First-principles data

GGA-PBEsol predicts that the band of the wag of NH2 bonded to Al and Hf (mixed with the bend of NH bonded to three Al; one mode per cell) at the reacting site after the step N-H* + N-Hf(NH2)3* → (N)2Hf(NH2)2* + NH3 (earlier: HfCl4 binds at N-H and loses Cl as HCl, then NH3 replaces the grafted group's Cl with NH2, releasing HCl (three times)) on AlN(10-10), with one NH2 on each top Al and one H on each top N (0.9 nm² cell) (remark: not checked against measurements; the product may have lower forms; rough, from few k-points) has a sum of the two in-plane components of the infrared intensity per cell of 120 km/mol. r²SCAN+rVV10 gives the band of the O-H stretch of OH bonded to Si (2 modes per cell) at the reacting site before the step O-H* + SiMe3(OMe) → O-SiMe2(OMe)* + CH4 on amorphous SiO2 with 4.1 OH per nm² (1.5 nm² cell) (remark: not checked against measurements; one small patch, and a learned potential made the glass) an infrared intensity I⊥ (per cell, field perpendicular to the surface plane) of 110 km/mol. r²SCAN+rVV10 predicts that the band of the bend of NH bonded to Hf and Si (mixed with the wag of NH2 bonded to Si; the lower in wavenumber of 2 such; one mode per cell) at the reacting site after the step N-H* + HfCl4 → N-HfCl3* + HCl on Si(100)-(2×1), with one NH2 and one H on each dimer, and every NH2 on the same side of the row (1.2 nm² cell) (remark: not checked against measurements; the product may have lower forms) has an infrared intensity I⊥ (per cell, field perpendicular to the surface plane) of 4.0 km/mol. rev-vdW-DF2 predicts that the band of the symmetric C-H stretch of CH3 bonded to In (2 modes per cell) at the reacting site after the step InMe3 → InMe2* + Me* on bare Ru(0001) (1.0 nm² cell) (remark: not checked against measurements; the product may have lower forms) has an infrared intensity I⊥ (per cell, field perpendicular to the surface plane) of 14 km/mol.